{"compound": "triclinic Mo19O49", "space_group": "P1", "method": "r2SCAN+U", "mass density [g/cm³]": 3.60}
{"compound": "orthorhombic TaTi2C3", "space_group": "Pnma", "method": "r2SCAN", "mass density [g/cm³]": 8.25, "formation energy with respect to competing phases [meV per atom]": -2, "atomisation energy per atom [eV per atom]": 7.64, "density of states at the Fermi level [per eV per atom]": 0.25}
{"compound": "tetragonal InAgGe2As4", "space_group": "I-4", "method": "r2SCAN", "mass density [g/cm³]": 5.57, "formation energy with respect to competing phases [meV per atom]": 45, "atomisation energy per atom [eV per atom]": 3.16, "density of states at the Fermi level [per eV per atom]": 0.00}
{"compound": "trigonal SnRu3Mn2", "space_group": "P-3m1", "method": "r2SCAN", "mass density [g/cm³]": 10.16, "formation energy with respect to competing phases [meV per atom]": 33, "atomisation energy per atom [eV per atom]": 4.92, "density of states at the Fermi level [per eV per atom]": 0.70}
{"compound": "orthorhombic YC (yttrium monocarbide)", "space_group": "Cmc21", "method": "r2SCAN+rVV10", "mass density [g/cm³]": 5.04, "formation energy with respect to competing phases [meV per atom]": 41, "atomisation energy per atom [eV per atom]": 6.46, "density of states at the Fermi level [per eV per atom]": 0.34}
{"compound": "cubic NbNa7O6", "space_group": "P213", "method": "r2SCAN", "mass density [g/cm³]": 2.84, "formation energy with respect to competing phases [meV per atom]": 59, "atomisation energy per atom [eV per atom]": 4.13}
{"compound": "monoclinic Pd5Ni2Te", "space_group": "C2/m", "method": "r2SCAN", "mass density [g/cm³]": 10.70, "formation energy with respect to competing phases [meV per atom]": 49, "atomisation energy per atom [eV per atom]": 4.12, "density of states at the Fermi level [per eV per atom]": 0.61}
{"compound": "hexagonal Mn6NaN9", "space_group": "P-62m", "method": "r2SCAN", "mass density [g/cm³]": 3.98, "formation energy with respect to competing phases [meV per atom]": 374, "atomisation energy per atom [eV per atom]": 4.07, "density of states at the Fermi level [per eV per atom]": 0.38}
{"compound": "monoclinic MnLaBaF7", "space_group": "P21/c", "method": "r2SCAN+U", "mass density [g/cm³]": 5.24, "formation energy with respect to competing phases [meV per atom]": 25}
{"compound": "monoclinic CoMgSe3", "space_group": "C2/m", "method": "r2SCAN+rVV10", "mass density [g/cm³]": 5.46, "atomisation energy per atom [eV per atom]": 3.65}
{"compound": "tetragonal NiPbNa4O3", "space_group": "P4/mmm", "method": "r2SCAN", "mass density [g/cm³]": 5.05, "formation energy with respect to competing phases [meV per atom]": 185, "atomisation energy per atom [eV per atom]": 3.33, "density of states at the Fermi level [per eV per atom]": 0.14}
{"compound": "hexagonal CrAs (chromium monoarsenide)", "space_group": "P63/mmc", "method": "r2SCAN+rVV10", "mass density [g/cm³]": 6.38, "atomisation energy per atom [eV per atom]": 3.82, "density of states at the Fermi level [per eV per atom]": 0.323, "measured": "CrAs (B31 (MnP type), Pnma): density = 6.81 g/cm³"}